DFT results

We ran r²SCAN on SnGa2ZnBa (space group Imm2) and found that its L* (CIELAB colour) is 80, its a* value is 1, its colour coordinate b* is -3 and its chroma in the CIE L*a*b* colour space is 3. When CaZn3Si (space group Imma) is calculated with r²SCAN, the L* (CIELAB colour) is 77, the a* value is 0.00, the colour coordinate b* is -5 and the chroma in the CIE L*a*b* colour space is 5.